With GGA-PBEsol, we obtain for trigonal ordered Sn₀.₂Si₀.₈C (space group #156) (under uniaxial strain of +4.5% in the [11-20] direction) a unit-cell parameter a of 3.186 Å, a c-axis lattice parameter of 13.01 Å, a ρ of 4.118 g/cc, an average nearest-neighbour interatomic distance of 1.906 Å, a d_min(C–first shell) of 1.849 Å and a largest C–ligand distance in the first coordination shell of 2.067 Å.